Calculated properties

r2SCAN+rVV10 predicts that P6/mmm YSi2(10-11) on I-42d CuGaSe2(110) (remark: this method failed a lab check: work of separation) has a work of separation of 1.14 J/m².

r2SCAN+rVV10 gives a half-Heusler HoNiSb(100)/post-perovskite CaPtO3(011) junction a work of separation of 2.66 J/m², a shortest distance across of 1.95 Å and an interface dipole of -1.53 eV.

r2SCAN+rVV10 gives Fd-3m Y2Ti2O7(110) on F-43m CdS(110) a work of separation of 0.50 J/m², a shortest distance across of 2.19 Å and an interface dipole of -0.79 eV.

r2SCAN+rVV10 predicts that a cubic TiN(100)/orthorhombic MgB4(001) junction (remark: this method failed a lab check: work of separation) has a work of separation of 1.66 J/m².

r2SCAN+rVV10 predicts that C2/m Ni3Sn4(001) on Fd-3m Si(100) (remark: this method failed a lab check: work of separation) has a work of separation of 2.27 J/m².

r2SCAN+rVV10 predicts that a tetragonal BaTe2(101)/cubic Cs2SnCl6(100) junction has a work of separation of 0.20 J/m², a shortest distance across of 3.07 Å and an interface dipole of 1.23 eV.

r2SCAN+rVV10 gives a monoclinic Zn2V2O7(021)/orthorhombic GeSe(001) junction a work of separation of 0.23 J/m², a shortest distance across of 2.08 Å and an interface dipole of 0.79 eV.

r2SCAN+rVV10 predicts that a hexagonal MnAs(10-10)/fcc Au(111) junction has a work of separation of 1.59 J/m², a shortest distance across of 2.46 Å and a contact potential of -0.38 eV.